DFT-r2SCAN gives triclinic PtIrGe6S2 [P-1] an absorption of a small sphere in water (400 to 700 nm) of 10 μm²/μm³ and an absorption of a small sphere in water (700 to 1350 nm) of 4.7 μm²/μm³.
DFT-r2SCAN predicts that Ti4CN2 [Cmcm] has an absorption of a small sphere in water (400 to 700 nm) of 19 μm²/μm³ and an absorption of a small sphere in water (700 to 1350 nm) of 4.7 μm²/μm³.
DFT-r2SCAN gives orthorhombic GaLaN [Cmcm] an absorption of a small sphere in water (400 to 700 nm) of 21 μm²/μm³ and an absorption of a small sphere in water (700 to 1350 nm) of 9.9 μm²/μm³.
DFT-r2SCAN gives LiRh2Si [Fm-3m] an absorption of a small sphere in water (400 to 700 nm) of 19 μm²/μm³ and an absorption of a small sphere in water (700 to 1350 nm) of 7.8 μm²/μm³.
DFT-r2SCAN gives hexagonal Ru3Hf3GeAs2 [P-62m] an absorption of a small sphere in water (400 to 700 nm) of 10 μm²/μm³ and an absorption of a small sphere in water (700 to 1350 nm) of 4.1 μm²/μm³.
DFT-r2SCAN predicts that orthorhombic TaZrSi [Pnma] has an absorption of a small sphere in water (400 to 700 nm) of 14 μm²/μm³ and an absorption of a small sphere in water (700 to 1350 nm) of 5.0 μm²/μm³.
DFT-r2SCAN gives Ti4NbIr5 [P4/mmm] an absorption of a small sphere in water (400 to 700 nm) of 8.1 μm²/μm³ and an absorption of a small sphere in water (700 to 1350 nm) of 4.7 μm²/μm³.
DFT-r2SCAN predicts that ScNi [Pnma] has an absorption of a small sphere in water (400 to 700 nm) of 17 μm²/μm³ and an absorption of a small sphere in water (700 to 1350 nm) of 5.4 μm²/μm³.
DFT-r2SCAN gives orthorhombic GaAu2Ag3 [Pmm2] an absorption of a small sphere in water (400 to 700 nm) of 23 μm²/μm³ and an absorption of a small sphere in water (700 to 1350 nm) of 2.2 μm²/μm³.
DFT-r2SCAN gives monoclinic NbZr2Mg3N6 [C2/m] an absorption of a small sphere in water (400 to 700 nm) of 2.9 μm²/μm³ and an absorption of a small sphere in water (700 to 1350 nm) of 12 μm²/μm³.
DFT-r2SCAN gives hexagonal GaPtCa [P63/mmc] an absorption of a small sphere in water (400 to 700 nm) of 27 μm²/μm³ and an absorption of a small sphere in water (700 to 1350 nm) of 12 μm²/μm³.
DFT-r2SCAN predicts that tetragonal RhFe5 [P4/mmm] has an absorption of a small sphere in water (400 to 700 nm) of 12 μm²/μm³ and an absorption of a small sphere in water (700 to 1350 nm) of 5.6 μm²/μm³.